Simulation summary

| Compound | Symmetry | System | Method | Remark | Result | measured |
|---|---|---|---|---|---|---|
| OsIrAl2 | Fm-3m | - | r²SCAN | - | electrical resistivity at 300 K 4.9 micro-ohm cm | - |
| BaMgSe₂ | Cmc2₁ | - | r²SCAN+rVV10 | - | theoretical density 4.52 g/cm³; crystal binding energy relative to isolated atoms 4.28 eV atom⁻¹ | - |
| CaMg2N2 | P-3m1 | - | an independent-particle absorption spectrum (r²SCAN, shifted to HSE06's gap) | - | independent-particle electronic dielectric constant 4.85; independent-particle birefringence Δn in the long-wavelength limit 0.085; independent-particle refractive index in the long-wavelength limit 2.20; Abbe's number 15.1; variation of the optical absorption onset with polarisation 0.08 eV; calculated absorption onset relative to the band gap 0.05 eV | - |
| La2AgSBr5 | Cm | - | DD-r²SCANH with spin-orbit coupling | - | excess of the smallest direct bandgap over the fundamental bandgap at the DD-r2SCANH level 0.17 eV | - |
| SrInGa | P6̄m2 | - | r²SCAN | - | theoretical density 5.16 g/cm³; decomposition energy ΔE_d (compound minus competing phases) 70 meV atom⁻¹; crystal binding energy relative to isolated atoms 2.89 eV atom⁻¹; DOS at the Fermi level 0.47 per eV per atom | - |
| La₂CCl | R3̄m | - | phonons alone in r²SCAN, at 300 K | - | electronic mean free path ℓ at T = 300 K 4.9 nm | - |
| LiInSe2 | Pna21 | - | r²SCAN | - | maximum thickness-mode coupling k_t² for longitudinal bulk acoustic waves 1.1 %; maximum longitudinal piezoelectric strain coefficient 5.6 pC/N; largest e_33 over all crystal orientations 0.23 C/m2; maximum e31,f 0.22 C/m2; maximum longitudinal piezoelectric voltage coefficient 73.0 mV m/N; (e31,f²/ε)_max 0.6 GPa | - |
| C16 Zr2Ni | I4/mcm | - | r²SCAN | - | theoretical density 7.29 g/cm³; decomposition energy ΔE_d (compound minus competing phases) -1 meV atom⁻¹; crystal binding energy relative to isolated atoms 5.65 eV atom⁻¹; DOS at the Fermi level 0.94 per eV per atom | density 7.234 g/cm³ (single crystal, 293 K) |
| K₂Lu₂HfO₆ | C2/m | - | r²SCAN+rVV10 | - | atomic volume 15.9 Å³ per atom | - |
| sodium iodide (NaI) | P6₃/mmc | - | r²SCAN+rVV10 | - | theoretical density 3.80 g/cm³; decomposition energy ΔE_d (compound minus competing phases) 7 meV atom⁻¹; crystal binding energy relative to isolated atoms 2.76 eV atom⁻¹ | NaI (Fm-3m): cohesive energy 2.55 eV per atom; NaI (phase not stated): density 3.667 g/cm³ (273 K, cubic) |
| Bi₂MgTeO₆ | R3̄ | - | r²SCAN | without LO-TO splitting | highest-frequency Γ mode without LO–TO splitting 588 cm-1 | - |
| BaGaSi | P6/mmm | - | r²SCAN | - | calculated band-gap energy 0.00 eV | - |
| RbKSn₄ | F4̄3m | compare: mixture | RPBE against the same mixture | - | energy above the competing-phase mixture (RPBE) 91 meV atom⁻¹ | - |
| KSr₃BiO₆ | C2/c | - | r²SCAN | - | E_f -2.25 eV atom⁻¹ | - |
| tantalum oxide dichloride (TaOCl₂) | C2/m | - | HSE06, of the electrons alone, at long wavelengths | - | refractive index 1.972; birefringence 0.582 | - |
| KCaF3 | R-3c | - | r²SCAN | - | E_f -3.71 eV atom⁻¹ | - |